Computed values

When V$_3$S$_4$ (vanadium sulfide) [C2/m, No. 12] is calculated with TPSS, the near-Fermi-level density of states (DOS, window half-width ≈ 0.4 eV) is 0.457 states/eV per atom, the DOS spin polarization near E$_F$ is 18.97 % and the largest atomic spin magnetic moment is 1.732 μ_B.
We ran MGGAC on intermetallic MgScGa [P31m, No. 157] and found that its near-Fermi-level density of states (DOS, window half-width ≈ 0.4 eV) is 0.278 states/eV per atom.
We ran r²SCAN on W replacing Ti (W$_\text{Ti}$) in intermetallic TiCoNiGa [F$\bar{4}$3m, No. 216] (1 in 8) and found that its near-Fermi-level density of states (DOS, window half-width ≈ 0.4 eV) is 0.405 states/eV per atom, its DOS spin polarization near E$_F$ is -14.67 % and its largest atomic spin magnetic moment is 1.476 μ_B.
We ran r²SCAN on intermetallic CaMgAgAu$_4$ [I$\bar{4}$m2, No. 119] and found that its near-Fermi-level density of states (DOS, window half-width ≈ 0.4 eV) is 0.294 states/eV per atom and its E$_{mix}$ (ref. CaMgAg$_5$ and CaMgAu$_5$, both I$\bar{4}$m2) is -51.04 meV per atom.
We ran HISS on CuAl2-type NiTa$_2$ [I4/mcm, No. 140] and found that its near-Fermi-level density of states (DOS, window half-width ≈ 0.4 eV) is 0.636 states/eV per atom.
When Zn replacing Al (Zn$_\text{Al}$) in intermetallic Pd$_2$Au$_2$Al [I4/mmm, No. 139] (1 in 5) is calculated with SOGGA, the near-Fermi-level density of states (DOS, window half-width ≈ 0.4 eV) is 0.289 states/eV per atom.
We ran HSE06 on a neutral Y-on-Pt antisite defect (Y$_\text{Pt}$) (next to 3 Ga, 1 Pd, 3 Pt and 4 Y) in intermetallic Y$_2$Pt$_3$PdGa$_2$ [P3m1, No. 156] (32-atom cell) and found that its near-Fermi-level density of states (DOS, window half-width ≈ 0.4 eV) is 0.409 states/eV per atom.
When a neutral Ta-site vacancy (V$_\text{Ta}$) in intermetallic Ta$_4$Al$_5$ [I4/mmm, No. 139] (27-atom cell) is calculated with HSE06, the near-Fermi-level density of states (DOS, window half-width ≈ 0.4 eV) is 0.369 states/eV per atom.
We ran LDA on SrZn2GaGe [Fmm2] and found that its near-Fermi-level density of states (DOS, window half-width ≈ 0.4 eV) is 0.240 states/eV per atom.
When ScNiAl [P31m] is calculated with rev-vdW-DF2, the near-Fermi-level density of states (DOS, window half-width ≈ 0.4 eV) is 0.715 states/eV per atom.
We ran optB88-vdW on In replacing Ge (In$_\text{Ge}$) in CaNiGe (calcium nickel germanide) [P4/nmm, No. 129] (1 in 8) and found that its near-Fermi-level density of states (DOS, window half-width ≈ 0.4 eV) is 0.692 states/eV per atom.
When Zn replacing Al (Zn$_\text{Al}$) (6-fold site) in intermetallic Y$_3$Ag$_2$Al$_7$ [C2/m, No. 12] (1 in 21) is calculated with HISS, the near-Fermi-level density of states (DOS, window half-width ≈ 0.4 eV) is 0.299 states/eV per atom.
We ran r²SCAN+rVV10 on a neutral Ni-on-Cr antisite in CrNi2 [I4/mmm] (27-atom cell) and found that its near-Fermi-level density of states (DOS, window half-width ≈ 0.4 eV) is 1.170 states/eV per atom.
We ran TM on intermetallic YRhAu$_2$ [P4/mmm, No. 123] and found that its near-Fermi-level density of states (DOS, window half-width ≈ 0.4 eV) is 0.189 states/eV per atom.
When La substituting for Zr in Zr2Si [I4/mcm] (1 in 16) is calculated with r²SCAN, the near-Fermi-level density of states (DOS, window half-width ≈ 0.4 eV) is 0.609 states/eV per atom.
When a neutral Au-on-Nb antisite defect (Au$_\text{Nb}$) (next to 14 Nb) in intermetallic Nb$_5$Au$_2$ [I4/mmm, No. 139] (35-atom cell) is calculated with v2-sregTM, the near-Fermi-level density of states (DOS, window half-width ≈ 0.4 eV) is 0.852 states/eV per atom.
We ran PBEsol on a neutral O vacancy (4-fold site) in NaUO4 [R-3m] (24-atom cell) (remark: doubtful) and found that its near-Fermi-level density of states (DOS, window half-width ≈ 0.4 eV) is 0.581 states/eV per atom and its DOS spin polarization near E$_F$ is -27.67 %.
We ran r²SCAN on intermetallic Ba$_2$Pd$_4$Sn$_3$Bi [P$\bar{4}$m2, No. 115] and found that its near-Fermi-level density of states (DOS, window half-width ≈ 0.4 eV) is 0.488 states/eV per atom.
When Sc replacing Hf (Sc$_\text{Hf}$) in ordered Hf$_{0.5}$Ti$_{0.5}$Te$_2$ [Imma, No. 74] (1 in 4) is calculated with r²SCAN, the near-Fermi-level density of states (DOS, window half-width ≈ 0.4 eV) is 0.289 states/eV per atom.
We ran optB88-vdW on a neutral La-site vacancy (V$_\text{La}$) (next to 3 Au, 1 La and 12 Ni) in intermetallic La$_3$Ni$_8$Au [Cm, No. 8] (36-atom cell) (remark: doubtful: a label or description may not fit the structure that was computed) and found that its near-Fermi-level density of states (DOS, window half-width ≈ 0.4 eV) is 0.903 states/eV per atom.
When a neutral W-site vacancy (V$_\text{W}$) in LiYbW$_2$O$_8$ (lithium ytterbium tungsten oxide) [P2/c, No. 13] (48-atom cell) is calculated with r²SCAN, the near-Fermi-level density of states (DOS, window half-width ≈ 0.4 eV) is 0.105 states/eV per atom.
When Nb replacing Ta (Nb$_\text{Ta}$) (site 2 of 2) in ordered Zr$_{0.5}$Ti$_{0.5}$TaSi$_4$ [Pmm2, No. 25] (1 in 8) is calculated with r²SCAN, the near-Fermi-level density of states (DOS, window half-width ≈ 0.4 eV) is 0.374 states/eV per atom.
When intermetallic BaIr$_2$Sn$_2$ [Cmme, No. 67] is calculated with LDA, the near-Fermi-level density of states (DOS, window half-width ≈ 0.4 eV) is 0.618 states/eV per atom.
We ran LDA on intermetallic Co$_2$Pt [I4/mmm, No. 139] and found that its near-Fermi-level density of states (DOS, window half-width ≈ 0.4 eV) is 1.167 states/eV per atom, its DOS spin polarization near E$_F$ is -38.81 % and its largest atomic spin magnetic moment is 1.677 μ_B.